First-principles data

(11-20)-oriented AgCo surface (P-6m2), 5.4 Å slab
functional: RPBE
remark: doubtful: it includes the strain energy of another functional's geometry
γ_surf: 0.83 J/m2

CuZrSiP (P4/nmm), neutral antisite Si on the Cu sublattice, periodic cell with 32 atoms
functional: DFT-PBEsol
average outward relaxation of the first-neighbor shell around the defect: 0.021 Å
largest displacement magnitude among host-lattice atoms: 0.114 Å

(1 0 0)-oriented ordered Sn0.2Ge0.8 surface (C2/m), 12.1 Å film with H-terminated surfaces
functional: DFT-r2SCAN
ionisation energy: 4.59 eV

Pd3Pb2As (R-3m), neutral antisite Pb on the Pd sublattice, 24-atom host supercell, chemical potentials taken from the elemental phases
functional: DFT-PBE
defect formation energy: 1.37 eV

W3Ta3C5 (Cm)
functional: DFT-PBEsol
mean Ta–neighbor distance (5 nearest neighbors): 2.186 Å

ordered Ga0.6Al0.4As (Cm), Cd on the Ga site (site 1 of 3), on 1 of 9 sublattice sites
functional: SCAN
remark: doubtful: it includes the strain energy of another functional's geometry
substitutional energy: 1.12 eV

SnAg2BaSe4 (I222), neutral Ba vacancy defect, 32-atom host supercell, chemical potentials taken from the elemental phases
functional: DFT-r2SCAN
remark: doubtful
defect formation energy: 6.24 eV

Cs2PbSnCl6 (P4/mmm)
functional: DFT-PBEsol
crystal density: 3.885 g cm⁻³
mean nearest-neighbor separation: 2.994 Å
unit-cell edge length a: 7.856 Å
unit cell dimension c: 5.570 Å
mean Cl–neighbor distance (2 nearest neighbors): 2.780 Å